Simulation summary

| Crystal | Space group | Case | Method | Remark | Energy of adsorption per nitrogen atom from 1/2 N₂, negative when bound, neglecting zero-point vibrations [eV] |
|---|---|---|---|---|---|
| Mo (molybdenum) | Im-3m | free-standing 1.78 nm thick (110) film, thickness: 8 atomic layers, adsorbate: N (ordered, top side only), coverage: 7.1 atoms/nm² | RPBE on rescaled r2SCAN geometries | not checked against measurements | -1.23 |
| RuAl (ruthenium aluminide) | Pm-3m | free-standing 0.78 nm thick (111) film, ordered array of 6.5 nitrogen adatoms per nm² on the upper face of 9 atomic layers ending in aluminum on both sides | RPBE on rescaled r2SCAN geometries | not checked against measurements | 0.41 |